magnesium cadmium selenide MgCd$_4$Se$_5$ [I-4], point defect H$_{i}$ by DD-RSH-CAM -> transition level above valence band (+1/-1) 2.19 eV, transition level below conduction band (+1/-1) 0.32 eV